First-principles data

At the DFT (LDA) level, Li4Ge4As3P in R3m (remark: doubtful: it includes the strain energy of another functional's geometry) shows a mixing energy relative to LiGeP and LiGeAs in the R3m structure of 2.679 meV/atom.
At the DFT (LDA) level, AsGe2Li2P in Pm (remark: doubtful: it includes the strain energy of another functional's geometry) shows a mixing energy relative to LiGeP and LiGeAs in the R3m structure of 4.101 meV/atom.
According to PET-OMat-S (machine-learned potential), Li4Ge4AsP3 in R3m (remark: doubtful: the cell and its end members may not have kept one structure) has a mixing energy relative to LiGeP and LiGeAs in the R3m structure of 2.607 meV/atom.